Calculated properties

Crystal	System	Functional	Average bond length of Zr in the domain interior [Å]	Mean bond distance around Zr atoms at the domain wall [Å]	Mean bond length l_av of Zr at the top of the barrier to domain-wall motion [Å]
(010) 180° domain wall in orthorhombic Pca21 ZrO₂	with the tetragonal pattern kept and the polar layers in register, strained across the polar axis by 0% along a and +3% along b	r2SCAN+rVV10	2.175	2.253	2.193